formula & space group & functional & average volume per atom [Å³ per atom] \\
\hline
tetragonal NaTi₂Ta₄Bi₂ & I4/mmm & r²SCAN & 20.7 \\
tetragonal BaSrCu₂TeSeF₂ & P4/nmm & HSE06 & 20.8 \\
Na7Mg8CdOF23 & P1 & r2SCAN+rVV10 & 11.0 \\
rhombohedral CdZnTeSe & R3m & HSE06+D3 & 27.6 \\